bare TiN(100) versus amorphous Si3N4 with 4.3 NH2 and 4.3 NH per nm², initial uptake of RuO4 after the inhibitor 1,2,4-triazole (100 Pa; a full layer wherever it stays), precursor at 10 Pa | transition-state theory on r2SCAN+rVV10 (no better than guessing on published processes) (remark: this method missed its lab check on sticking probabilities; first steps on ideal surfaces, not a film's selectivity; one patch of a glass that a learned potential made; the limits are for a further step that takes 1 s or no time; the slab has a lower form; this approach missed its lab check on selectivity; uptake on TiN(100) is rough) | lower-bound log₁₀ uptake-rate ratio, TiN(100)/Si<sub>3</sub>N<sub>4</sub>, at 150 °C: -3.5 | lower-bound log₁₀ uptake-rate ratio, TiN(100)/Si<sub>3</sub>N<sub>4</sub>, at 250 °C: -2.7 | lower-bound log₁₀ uptake-rate ratio, TiN(100)/Si<sub>3</sub>N<sub>4</sub>, at 350 °C: -2.1 | upper-bound log10 uptake-rate ratio TiN(100)/Si<sub>3</sub>N<sub>4</sub> at 150 °C: -0.5 | upper-bound log10 uptake-rate ratio TiN(100)/Si<sub>3</sub>N<sub>4</sub> at 250 °C: -0.3 | upper-bound log10 uptake-rate ratio TiN(100)/Si<sub>3</sub>N<sub>4</sub> at 350 °C: -0.2